First-principles data

We ran DFT-LDA on cubic MgTi3N in Pm-3m, No. 221 and found that its volume is 14 Å³/atom. When tetragonal TiIn3 in I4/mmm, No. 139 is calculated with HSE, the formation energy is -0.1 eV/atom. When cubic Sn3P4 in P-43m, No. 215 is calculated with DFT-LDA (remark: without LO-TO splitting), the highest zone-center phonon is 315 cm-1. When NbRu7 in P-6m2 is calculated with optB86b-vdW, the volume is 14 Å³/atom. When ScYAl2N4 in P2/m is calculated with GGA-PBEsol (remark: without LO-TO splitting), the highest zone-center phonon is 676 cm-1. When CuCd2InSe4 in Cm is calculated with r²SCAN, the lattice constant a is 15.67 Å, the lattice constant b is 4.220 Å, the lattice constant c is 7.290 Å, the density is 5.596 g/cm³, the mean distance to the nearest neighbour is 2.529 Å and the β of the conventional cell is 117.7 °. We ran optB86b-vdW on tetragonal InGa4PSb4 in I-4, No. 82 and found that its volume is 28 Å³/atom. When cubic Mo3Ni in Pm-3n, No. 223 is calculated with r²SCAN, the lowest optical phonon at the zone centre (negative if imaginary) is 110.3 cm⁻¹. When tetragonal LaPdBi2 in P4/nmm, No. 129 is calculated with N12 (remark: without LO-TO splitting), the highest zone-center phonon is 135 cm-1. When tetragonal SrAu2Ge2 in I4/mmm, No. 139 is calculated with GGA-PBEsol, the formation energy is -0.5 eV/atom. When tetragonal Rb5NaSOTe in P4mm, No. 99 is calculated with GGA-PBEsol (remark: without LO-TO splitting), the highest zone-center phonon is 413 cm-1. When RbScTe2 in R-3m (+0.5% uniaxial strain along [1-100]) is calculated with r²SCAN, the mean transverse strain is -0.130 %.